First-principles data

With DD-r²SCANH with spin-orbit coupling, we obtain for BaLaCuS3 (Pnma) a calculated band gap of 2.17 eV.

Calculations on LaMgAl3O7 (Cmm2) with r²SCAN+U ΔSCF, scaled to measurement yield an estimated energy of Ce³⁺'s lowest 4f-5d absorption of 3.48 eV.

With r²SCAN, we obtain for NP-LaPtSn a shear modulus of 37 GPa and a Young's modulus of 99 GPa.

Calculations on TiP2Se6 (R3) with r²SCAN+rVV10 yield a density of 4.19 g/cm³, an energy above competing phases of -40 meV/atom and a cohesive energy of 3.65 eV/atom.

With r²SCAN, we obtain for the (210) surface of ZrPtSi (Pnma) a surface energy of 1.86 J/m2.

With an optimally tuned hybrid with spin-orbit coupling, we obtain for AgMg2GaS4 (Pmn21) a calculated band gap of 4.24 eV.

Calculations on Zr3InN (Pm-3m) with r²SCAN+rVV10 yield an energy of formation of -1.00 eV/atom.

With r²SCAN, we obtain for Ba3Mo2O9 (R-3c) (gap: HSE06, wavelength: 589, thickness: 500) a calculated Kane energy of the transition across the least direct gap of 0.02 eV.

With r²SCAN, we obtain for ZrOsAs (Pnma) a bulk modulus of 216 GPa.

Calculations on LN-type ZnTiO3 with the study of doping limits (r²SCAN, against HSE06's band edges) yield a p-type doping limit above the valence-band top of 2.05 eV and a n-type doping limit below the conduction-band bottom of 0.91 eV.

With r²SCAN, we obtain for the (001) surface of Sr2(O2)F2 (C2/m) a surface energy of 0.46 J/m2.

With r²SCAN, we obtain for Ni3Si4 (C2/m) (slab: large) (remark: −0.98 eV and −0.23 eV on other faces) an adsorption energy of O by r2SCAN of -0.92 eV.

Calculations on Hf2V2C3 (C2/m) with r²SCAN yield a calculated band gap of 0.00 eV.

Calculations on layered perovskite Sr2MoO4 (I4/mmm) (j: 0.2, double counting: following, kelvin: 600) with r²SCAN+DMFT at 600 K with J = 0.2 eV yield a magnetic ions' share of the states at the poorer edge of the gap by DMFT, taken as 0 if there is no gap or a wide band sets it of 0.00 %.

Calculations on a neutral vacancy on the carbon sublattice in ScNb4C4 (C2/m) (C-rich) with r²SCAN yield a defect formation energy of 1.85 eV.

Calculations on TTCP (Ca4O(PO4)2) with r²SCAN yield a density of 3.09 g/cm³, an energy above competing phases of 0 meV/atom and a cohesive energy of 5.86 eV/atom. When it is measured, the density is 3.1 g/cm³ (ceramic, described as dense).

With r²SCAN+U+rVV10, we obtain for the (110) surface of Ca3CoMnO6 (C2/c) a surface energy of 1.59 J/m2.

With HSE, we obtain for AgAlSiSe4 (I-4) a calculated least direct gap of 3.42 eV.

With r²SCAN+rVV10, we obtain for AgCuZnSiTe4 (I-4) a calculated band gap of 1.09 eV.

Calculations on Nb3Ir5 (Cmmm) with r²SCAN yield a volume of 15.4 Å³/atom.

With r²SCAN, we obtain for CaCu2O4 (I41/a) a density of 5.02 g/cm³, an energy above competing phases of -76 meV/atom and a cohesive energy of 4.54 eV/atom.

With r²SCAN, we obtain for Ba2YPaO6 (Fm-3m) a density of 6.73 g/cm³, an energy above competing phases of 33 meV/atom and a cohesive energy of 6.77 eV/atom.

With r²SCAN, we obtain for the (001) surface of Gd4SiS3 (I4/mmm) a surface energy of 0.76 J/m2.

Calculations on Zr5Sb3S (P63/mcm) with GGA-PBEsol yield a shear modulus of 66 GPa and a Young's modulus of 169 GPa.

With G0W0 from r²SCAN, we obtain for LaP7 (P21/c) (start: r²SCAN) a least direct gap by G0W0 from r2SCAN of 1.56 eV and an excess of the least direct gap over the band gap by G0W0 from r2SCAN of 0.12 eV.

With r²SCANh, we obtain for Be8Sn7GeAs12P4 (P1) a volume of 21.2 Å³/atom.

Calculations on the (001) surface of Hf3Ge (P42/n) with r²SCAN+rVV10 yield a work function of 4.28 eV.

Calculations on Cu2PS4 (I-4) with r²SCAN yield a bulk modulus of 52 GPa.

Calculations on the (10-14) surface of YIn(BO3)2 (R-3) with band alignment in G0W0 (on r²SCAN's bands) yield an ionisation energy by G0W0 of 8.71 eV, an electron affinity by G0W0 of 1.87 eV, a margin for making hydrogen at pH 7 by G0W0 of 2.15 eV, a margin for making oxygen at pH 7 by G0W0 of 3.45 eV and a limiting margin for splitting neutral water by G0W0 at the most stable face of 2.15 eV.

With r²SCAN, we obtain for InTaO4 (Pbcn) a calculated band gap of 3.67 eV.

Calculations on the (010) surface of Zn(NH3)CO3 (Pna21) with r²SCAN+rVV10 yield an ionization energy of 6.43 eV.

With r²SCAN, we obtain for phosphorus at an interstitial site in Hf5Si3N (P63/mcm) (remark: with one N atom pushed out of its site) a volume that one added P atom takes up of 19.6 Å³.